amorphous Ge0.135Si0.2S0.665 / HSE06 (remark: a learned potential made the glass) / theoretical band gap (tail states excluded): 3.32 eV
amorphous Ge0.19As0.14S0.67 / HSE06 (remark: a learned potential made the glass) / theoretical band gap (tail states excluded): 3.05 eV
amorphous Si20Ge10S70 / HSE06 (remark: a learned potential made the glass) / theoretical band gap (tail states excluded): 3.64 eV
amorphous Ge25As20S55 / r²SCAN+D3 (remark: a learned potential made the glass) / theoretical band gap (tail states excluded): 2.02 eV